Simulation summary

Q: What does DFT-r2SCAN give for Hf₄Al₂CN in No. 164?
A: The imaginary part of the dielectric constant due to interband transitions at 0.5 eV is 32, the imaginary part of the dielectric constant due to interband transitions at 0.75 eV is 24, the imaginary part of the dielectric constant due to interband transitions at 1 eV is 21, the imaginary part of the dielectric constant due to interband transitions at 1.25 eV is 19, the imaginary part of the dielectric constant due to interband transitions at 1.5 eV is 21 and the imaginary part of the dielectric constant due to interband transitions at 2 eV is 15.

Task: estimate the DFT-r2SCAN result for Nb₂Ni₃S₈ in No. 55.
Answer: DOS effective mass md* of the conduction band 2.0 m0, effective density of states in the conduction band at 300 K 7.1e+19 per cm³, energy of the next conduction band above the lowest one 0.00 eV, valence-band hole effective mass 2.7 m0, mdh* 4.9 m0 and valence band effective density of states Nv at 300 K 2.8e+20 per cm³

Task: estimate the DFT-r2SCAN result for La₃Ni₃Bi in No. 176.
Answer: imaginary part of the dielectric constant due to interband transitions at 3 eV 14 and imaginary part of the dielectric constant due to interband transitions at 5 eV 8.4

Q: What does DFT-r2SCAN give for Ba₈Zn₂Ga in No. 12?
A: The PDOS(EF) of barium 5d orbitals per eV per atom of Ba is 0.90, the PDOS(EF) of zinc 3d orbitals per eV per atom of Zn is 0.004, the PDOS(EF) of gallium 4s orbitals per eV per atom of Ga is 0.024 and the PDOS(EF) of gallium 4p orbitals per eV per atom of Ga is 0.84.